Simulation summary

An O atom (bonded to 1 In, 2 Ga and 1 Zn; to 1 In, 1 Ga and 1 Zn without the defect; 2.48 Å from the defect) at an O vacancy holding one H (charge -1; as H on metal; the missing O was bonded to 2 Ga and 1 Zn; nearest metals Ga at 1.5 Å, Ga at 1.6 Å, Zn at 2.0 Å, Ga at 3.5 Å and Zn at 3.5 Å) in a-In–Ga–Zn–O with cation ratio In:Ga:Zn = 1:3:2 was studied in LAK on r2SCAN geometries (remark: such values missed their lab check; a learned potential made the glass; metals trap two of the electrons, and in HSE06 such forms are almost never as stable as charge +1), where its quadrupole coupling C_Q of ¹⁷O equals 1.99 MHz.

Within LAK on r2SCAN geometries, an O atom (bonded to 2 In, 1 Ga and 1 Zn; 3.83 Å from the defect) at an O vacancy (charge 0; the missing O was bonded to 3 In and 1 Zn; nearest metals In at 1.8 Å, Zn at 2.1 Å, In at 2.3 Å, In at 2.3 Å and Ga at 3.3 Å) in amorphous In-Ga-Zn oxide (In:Ga:Zn = 2:1:1) (remark: such values missed their lab check; a learned potential made the glass) is found to have a quadrupole coupling C_Q of ¹⁷O of -2.62 MHz.